First-principles data

compound & symmetry & method & remark & formation enthalpy [eV atom⁻¹] \\
\hline
Mg$_{8}$Ag$_{6}$AlGa & I4/mmm & LDA & doubtful: it includes the strain energy of another functional's geometry & -0.2 \\
Au$_{2}$Ag$_{3}$Cu$_{2}$ & Cmmm & GGA-PBEsol & - & 0.0 \\
KHg$_{2}$AlS$_{4}$ & I222 & LDA & doubtful: it includes the strain energy of another functional's geometry & -0.8 \\
CaMgCu & P4/nmm & r2SCAN+SOC & - & -0.1 \\
MoRu3Al2 & P4/mmm & GGA-PBEsol & - & -0.5 \\
silver lanthanum tungstate & I-4 & r2SCAN+rVV10 & doubtful: it includes the strain energy of another functional's geometry & -2.5 \\
Hf2N & P-3m1 & GGA-PBEsol & - & -1.3 \\
Ca$_{3}$Zn$_{11}$ & Immm & SG4 & - & -0.2 \\
Sc$_{3}$Ti$_{3}$FeBi$_{2}$ & P-62m & GGA-PBEsol & - & -0.4 \\
Ir$_{4}$Al$_{3}$Sn$_{3}$ & P2/m & OFR2 & doubtful: it includes the strain energy of another functional's geometry & -0.5 \\
Be2Zn3Se5 & R3m & HSE & - & -0.9 \\
La$_{3}$Pt$_{3}$InSn$_{2}$ & Amm2 & GGA-PBEsol & - & -1.1 \\
Bi$_{2}$STeI$_{2}$ & Pm & rVV10 & - & -0.6 \\
Y$_{6}$Al$_{2}$N & Fm-3m & r2SCAN+SOC & doubtful: it includes the strain energy of another functional's geometry & -0.6 \\
CaLaAgTe3 & P21/m & HSE & doubtful: it includes the strain energy of another functional's geometry & -1.4 \\